Calculated properties

Pb2HgS2Cl2 [C2/m], +2% isotropic strain within the (001) plane by PBEsol (remark: doubtful: it relaxed to a cell whose proportions differ from the given one's by over 8%) -> direction-averaged hole mass mh (harmonic mean) 1.599 m₀, E_strained − E_unstrained 4.077 meV/atom, average of the two in-plane principal stresses (tension taken as positive) 1.189 GPa
VSnS3Se [Ima2], -2% biaxial strain in the (001) plane by HSE03 -> magnetic moment 0.16 μ_B/atom
Zr2GaB [R-3m] by MS0 (remark: doubtful: it includes the strain energy of another functional's geometry) -> E_f -0.51 eV/atom
NbGeO4 [I-4] by PBEsol -> lowest optical-branch frequency at the BZ center (negative for an imaginary mode) 65.17 cm⁻¹
YScGa6 [P4/mmm] by r2SCAN -> average DOS within approximately ±0.2 eV of the Fermi level 0.381 states/eV per atom
Mn5FeCo4 [P4/mmm] by PBEsol -> average DOS within approximately ±0.2 eV of the Fermi level 0.943 states/eV per atom, spin polarisation near the Fermi level 79.99 %, polycrystalline shear modulus in the Voigt-Reuss-Hill approximation 113.2 GPa, VRH-averaged elastic modulus E 291.9 GPa, elastic stiffness constant C11 325.1 GPa, elastic stiffness constant C12 183.9 GPa
GePb8C3 [P3m1] by r2SCAN -> E_f 0.77 eV/atom
LiTi2C [R-3m] by r2SCAN -> average DOS within approximately ±0.2 eV of the Fermi level 0.439 states/eV per atom, mean Fermi velocity ⟨vF⟩ 3.013 10⁵ m/s, spin polarisation near the Fermi level -61.88 %, largest local magnetic moment (spin contribution) 0.276 μ_B